## Hf2MoWO10 [Pm]
r2SCAN meta-GGA results
remark: doubtful
harmonic mean of the directional hole effective masses: 2.791 m_0

## TiTaNbMo<sub>6</sub> [Fmm2]
SevenNet-0 (machine-learned potential) results
mean atomic volume: 16.5 A^3/atom

## GeSiC<sub>2</sub> [R3m], neutral Ge vacancy, 28 atoms/cell
HSEsol results
calculated widest band gap in the vicinity of the Fermi level: 0.276 eV
calculated energy gap between occupied and unoccupied states: 0.000 eV
net spin magnetization integrated over the cell: 2 μB
largest atomic spin magnetic moment: 0.230 μB

## GdPtSi, (110)-oriented film, approximately 7 Å thick, with Pd on the outermost Pt sites
HSEsol results
electronic DOS in a window of about ±0.2 eV centered on the Fermi energy: 0.407 states/eV per atom
spin polarization near E<sub>F</sub>: 21.84 %
largest atomic spin magnetic moment: 7.146 μB

## BaCdBiF [P4/nmm]
SevenNet-l3i5+D3(BJ) (machine-learned potential) results
lowest zone-center optical phonon frequency (negative if imaginary): 28.11 1/cm

## AgPd<sub>7</sub>Al [Imm2]
DFT-LDA results
remark: doubtful: it includes the strain energy of another functional's geometry
mixing energy relative to Pd<sub>8</sub>Al and Ag<sub>8</sub>Al in the I4/mmm structure: -13.66 meV atom⁻¹

## Sc<sub>5</sub>AsSe<sub>5</sub> [C2/m]
MACE-MPA-0 (machine-learned potential) results
mean atomic volume: 22.1 A^3/atom

## ScRh<sub>2</sub>Pt [P4/mmm], Zr on the Sc site, 1 of 8 replaced
HSE06 hybrid DFT results
electronic DOS in a window of about ±0.4 eV centered on the Fermi energy: 0.584 states/eV per atom

## Mg<sub>2</sub>TiGa [P4/mmm], Sc on the Ti site, 1 of 8 replaced
PET-OMat-S (machine-learned potential) results
substitution energy: -0.47 eV

## (110)-oriented Au<sub>5</sub>Cu<sub>4</sub>Ge surface [P4/mmm], 6.6 Å slab
DFT (PBEsol) results
surface energy per unit area: 1.14 J m⁻²

## Rb<sub>2</sub>LiRhBr<sub>6</sub> [P-3m1]
TM results
calculated band gap: 1.72 eV

## (11-20)-oriented Ba<sub>2</sub>PtCu surface [R3m], 6.7 Å slab
r2SCAN+SOC results
remark: doubtful: it includes the strain energy of another functional's geometry
surface energy per unit area: 0.56 J m⁻²

## In2Al4N3P3 [P1]
MS-PBEl results
electronic DOS in a window of about ±0.4 eV centered on the Fermi energy: 0.089 states/eV per atom

## KLaTi2O6 [P4/mmm], neutral Li interstitial, 40-atom cell, from the pure elements
vdW-DF-cx results
remark: doubtful: it includes the strain energy of another functional's geometry
formation energy: 0.78 eV

## (110)-oriented Li<sub>2</sub>CdGe surface [Fm-3m], 4.5 Å slab
r2SCAN+rVV10 results
electronic DOS in a window of about ±0.2 eV centered on the Fermi energy: 0.277 states/eV per atom

## Pt<sub>2</sub>NiCuAl<sub>6</sub> [Cm], Mn on the Pt site (next to 8 Al, 2 Cu and 1 Pt), 1 of 6 replaced
DFT (PBEsol) results
substitution energy: 2.39 eV